DFT results

Formula	Functional	Remark	Result
Ge_Mo in free-standing monolayer 2H-MoS2	r²SCAN+rVV10	not checked against measurements	formation energy when neutral (from diamond-structure Ge and bcc Mo) 5.39 eV
free-standing h-BN monolayer with an Na adatom	hybrid DFT (HSE06)	lacks dispersion, which matters here; not checked against measurements	defect formation energy in the neutral charge state, with the Na chemical potential set by bcc Na 1.04 eV
Hf substituting for Mo adjacent to V_Te in free-standing monolayer 2H-MoTe2	r²SCAN+rVV10	not checked against measurements	formation energy when neutral (from hcp Hf, bcc Mo and solid Te) 1.55 eV
single Ta atom adsorbed on a suspended 2H-WSe2 monolayer	r²SCAN+rVV10	the same atoms are lower as another defect; not checked against measurements	defect formation energy in the neutral charge state, with the Ta chemical potential set by bcc Ta 5.62 eV
2% biaxially stretched free-standing 2H-WS2 monolayer containing one tungsten monovacancy	hybrid DFT (HSE06)	depends on the cell's size; not checked against measurements	defect formation energy in the neutral charge state, with the W chemical potential set by bcc W 7.04 eV; formation energy of the neutral defect under W-rich conditions 7.04 eV; formation energy of the neutral defect under S-rich conditions 4.34 eV
germanium atom replacing selenium in a free-standing InSe monolayer	r²SCAN+rVV10	not checked against measurements	formation energy when neutral (from diamond-structure Ge and solid Se) 2.98 eV
substitutional P on the Se site of freestanding single-layer Janus MoSSe (2H phase)	r²SCAN+rVV10	not checked against measurements	formation energy when neutral (from black P and solid Se) 1.54 eV
Cl on Se's site in free-standing monolayer 1T-HfSe2	rev-vdW-DF2	depends on the cell's size; not checked against measurements	formation energy of the neutral defect relative to gas-phase Cl2 and solid Se -0.75 eV
Y substitutional at the Hf site of freestanding single-layer 1T-HfS2	rev-vdW-DF2	depends on the cell's size; a lower bound, as the guest's own compounds aren't counted; not checked against measurements	defect formation energy in the neutral charge state, Hf-rich limit, hcp Y reference 0.33 eV; defect formation energy in the neutral charge state, S-rich limit, hcp Y reference -4.38 eV
CN_Se defect in free-standing single-layer 2H-MoSe2	rev-vdW-DF2	not checked against measurements	formation energy when neutral (from graphite, N2 gas and solid Se) 3.08 eV
lateral S divacancy within one S sublayer of suspended monolayer GaS	rev-vdW-DF2	not checked against measurements	neutral-defect formation energy with μ_S from α-S 5.20 eV; formation energy of the neutral defect under Ga-rich conditions 2.64 eV; formation energy of the neutral defect under S-rich conditions 5.20 eV
Br substitutional at the Se site of freestanding single-layer 1T-ZrSe2	r²SCAN+rVV10	depends on the cell's size; a lower bound, as the guest's own compounds aren't counted; not checked against measurements	ΔH_f(q = 0), Zr-rich, Br referenced to its elemental solid -2.41 eV; ΔH_f(q = 0), Se-rich, Br referenced to its elemental solid -0.17 eV
adjacent S vacancies on opposite sides of the layer in free-standing monolayer 1T-SnS2	rev-vdW-DF2	depends on the cell's size; not checked against measurements	neutral-defect formation energy with μ_S from α-S 1.99 eV; formation energy of the neutral defect under Sn-rich conditions 0.88 eV; formation energy of the neutral defect under S-rich conditions 1.99 eV
P substitutional at the Se site of freestanding single-layer 1T-PtSe2	rev-vdW-DF2	not checked against measurements	formation energy when neutral (from black P and solid Se) 0.83 eV